Calculated properties

| Compound | Space group | Theory | Result |
|---|---|---|---|
| MgAl2Ge2O8 | Cmce | r²SCAN | m*_DOS,e 0.38 m₀; effective electron mass mn* in the direction of lowest mass 0.34 m₀; m*e along the heaviest axis 0.42 m₀; energy separation to the next conduction band at the CBM 2.45 eV; hole density-of-states effective mass 6.50 m₀; hole effective mass in the lightest direction 0.90 m₀ |
| In4Te4SeS | P3m1 | r2SCAN+rVV10 | m*_DOS,e 1.15 m₀; effective electron mass mn* in the direction of lowest mass 0.34 m₀; m*e along the heaviest axis 0.76 m₀; energy separation to the next conduction band at the CBM 0.03 eV; hole density-of-states effective mass 3.84 m₀; hole effective mass in the lightest direction 1.02 m₀ |
| KH2SI | Pmma | r2SCAN+rVV10 | m*_DOS,e 0.43 m₀; effective electron mass mn* in the direction of lowest mass 0.39 m₀; m*e along the heaviest axis 0.52 m₀; energy separation to the next conduction band at the CBM 0.92 eV; hole density-of-states effective mass 3.74 m₀; hole effective mass in the lightest direction 1.04 m₀ |
| Na2SrSbH | P4/mbm | r2SCAN+rVV10 | m*_DOS,e 0.73 m₀; effective electron mass mn* in the direction of lowest mass 0.39 m₀; m*e along the heaviest axis 0.45 m₀; energy separation to the next conduction band at the CBM 0.00 eV; hole density-of-states effective mass 0.91 m₀; hole effective mass in the lightest direction 0.26 m₀ |
| CuPt-ordered InGaAs2 | R3m | r2SCAN+rVV10 | m*_DOS,e 0.03 m₀; effective electron mass mn* in the direction of lowest mass 0.03 m₀; m*e along the heaviest axis 0.05 m₀; energy separation to the next conduction band at the CBM 1.27 eV; hole density-of-states effective mass 0.88 m₀; hole effective mass in the lightest direction 0.25 m₀ |
| SnGeS2 | Pmc21 | r2SCAN+rVV10 | m*_DOS,e 0.68 m₀; effective electron mass mn* in the direction of lowest mass 0.33 m₀; m*e along the heaviest axis 0.63 m₀; energy separation to the next conduction band at the CBM 0.59 eV; hole density-of-states effective mass 0.59 m₀; hole effective mass in the lightest direction 0.35 m₀ |
| Hg2NI | Fd-3m | r2SCAN+rVV10 | m*_DOS,e 0.21 m₀; effective electron mass mn* in the direction of lowest mass 0.22 m₀; m*e along the heaviest axis 0.22 m₀; energy separation to the next conduction band at the CBM 2.09 eV; hole density-of-states effective mass 7.77 m₀; hole effective mass in the lightest direction 2.47 m₀ |
| CuMn2Sr2As3 | P63/mmc | r²SCAN | m*_DOS,e 2.95 m₀; effective electron mass mn* in the direction of lowest mass 0.78 m₀; m*e along the heaviest axis 4.29 m₀; energy separation to the next conduction band at the CBM 0.06 eV; hole density-of-states effective mass 0.67 m₀; hole effective mass in the lightest direction 0.25 m₀ |
| tetragonal scheelite bismuth vanadate | I41/a | r²SCAN | m*_DOS,e 4.50 m₀; effective electron mass mn* in the direction of lowest mass 0.96 m₀; m*e along the heaviest axis 8.22 m₀; energy separation to the next conduction band at the CBM 0.56 eV; hole density-of-states effective mass 4.51 m₀; hole effective mass in the lightest direction 1.13 m₀ |
| Cr5In3O12 | I213 | r2SCAN+U | m*_DOS,e 0.77 m₀; minimum energy separation to the next conduction band for states near the CBM 0.10 eV; effective electron mass mn* in the direction of lowest mass 1.97 m₀; m*e along the heaviest axis 1.97 m₀; energy separation to the next conduction band at the CBM 0.23 eV; hole density-of-states effective mass 12.78 m₀ |
| MnMg3Ba2Sb4 | P3m1 | r2SCAN+rVV10 | m*_DOS,e 1.37 m₀; effective electron mass mn* in the direction of lowest mass 0.47 m₀; energy separation to the next conduction band at the CBM 0.04 eV; hole density-of-states effective mass 0.71 m₀; hole effective mass in the lightest direction 0.38 m₀; hole effective mass in the heaviest direction 1.68 m₀ |
| zinc phosphorus trisulfide | C2/m | r2SCAN+rVV10 | m*_DOS,e 0.37 m₀; effective electron mass mn* in the direction of lowest mass 0.26 m₀; m*e along the heaviest axis 0.86 m₀; energy separation to the next conduction band at the CBM 1.25 eV; hole density-of-states effective mass 1.69 m₀; hole effective mass in the lightest direction 0.52 m₀ |
| TlBa2NbO6 | Fm-3m | r²SCAN | m*_DOS,e 0.70 m₀; effective electron mass mn* in the direction of lowest mass 0.34 m₀; m*e along the heaviest axis 0.34 m₀; energy separation to the next conduction band at the CBM 1.32 eV; hole density-of-states effective mass 8.76 m₀; hole effective mass in the lightest direction 0.77 m₀ |
| SrSiN2 | P21/c | r²SCAN | m*_DOS,e 0.46 m₀; effective electron mass mn* in the direction of lowest mass 0.34 m₀; m*e along the heaviest axis 0.59 m₀; energy separation to the next conduction band at the CBM 0.69 eV; hole density-of-states effective mass 1.68 m₀; hole effective mass in the lightest direction 0.81 m₀ |
| Sr2CdP2 | Pmmn | r²SCAN | m*_DOS,e 0.49 m₀; effective electron mass mn* in the direction of lowest mass 0.13 m₀; m*e along the heaviest axis 1.01 m₀; energy separation to the next conduction band at the CBM 0.54 eV; hole density-of-states effective mass 0.56 m₀; hole effective mass in the lightest direction 0.15 m₀ |
| wurtz-stannite GaCd2AgSe4 | - | r2SCAN+rVV10 | m*_DOS,e 0.10 m₀; effective electron mass mn* in the direction of lowest mass 0.10 m₀; m*e along the heaviest axis 0.11 m₀; energy separation to the next conduction band at the CBM 1.43 eV; hole density-of-states effective mass 1.10 m₀; hole effective mass in the lightest direction 0.40 m₀ |
| NbGaSr2O6 | C2/m | r2SCAN+rVV10 | m*_DOS,e 4.14 m₀; effective electron mass mn* in the direction of lowest mass 1.45 m₀; m*e along the heaviest axis 3.91 m₀; energy separation to the next conduction band at the CBM 0.04 eV; hole density-of-states effective mass 5.26 m₀; hole effective mass in the lightest direction 1.39 m₀ |
| MnLiBr3 | R-3 | r2SCAN+U | m*_DOS,e 8.47 m₀; minimum energy separation to the next conduction band for states near the CBM 0.00 eV; effective electron mass mn* in the direction of lowest mass 2.56 m₀; energy separation to the next conduction band at the CBM 0.16 eV; hole density-of-states effective mass 9.89 m₀; closest approach in energy of the top valence band to the next lower band around the VBM 0.00 eV |
| SnCaSb2Br4 | P21/m | r2SCAN+rVV10 | m*_DOS,e 0.74 m₀; effective electron mass mn* in the direction of lowest mass 0.22 m₀; m*e along the heaviest axis 11.88 m₀; energy separation to the next conduction band at the CBM 0.21 eV; hole density-of-states effective mass 3.35 m₀; hole effective mass in the lightest direction 2.77 m₀ |
| 2H-NbLiSe2 | - | r²SCAN | m*_DOS,e 1.90 m₀; effective electron mass mn* in the direction of lowest mass 0.46 m₀; m*e along the heaviest axis 0.68 m₀; energy separation to the next conduction band at the CBM 0.74 eV; hole density-of-states effective mass 0.67 m₀; hole effective mass in the lightest direction 0.66 m₀ |
| In3ScSr2O8 | Pmn21 | r²SCAN | m*_DOS,e 0.35 m₀; effective electron mass mn* in the direction of lowest mass 0.33 m₀; m*e along the heaviest axis 0.39 m₀; energy separation to the next conduction band at the CBM 1.31 eV; hole density-of-states effective mass 9.39 m₀; hole effective mass in the lightest direction 3.55 m₀ |
| GeAsTe4I3 | P3m1 | r2SCAN+D4 | m*_DOS,e 0.44 m₀; minimum energy separation to the next conduction band for states near the CBM 0.25 eV; effective electron mass mn* in the direction of lowest mass 0.26 m₀; m*e along the heaviest axis 4.85 m₀; energy separation to the next conduction band at the CBM 0.40 eV; hole density-of-states effective mass 5.60 m₀ |
| otavite (cadmium carbonate) | - | r²SCAN | m*_DOS,e 0.68 m₀; effective electron mass mn* in the direction of lowest mass 0.45 m₀; m*e along the heaviest axis 1.64 m₀; energy separation to the next conduction band at the CBM 1.50 eV; hole density-of-states effective mass 5.13 m₀; hole effective mass in the lightest direction 1.49 m₀ |
| lead metavanadate | P-31m | r²SCAN | m*_DOS,e 7.64 m₀; effective electron mass mn* in the direction of lowest mass 1.36 m₀; energy separation to the next conduction band at the CBM 0.81 eV; hole density-of-states effective mass 0.62 m₀; hole effective mass in the lightest direction 0.58 m₀; hole effective mass in the heaviest direction 0.65 m₀ |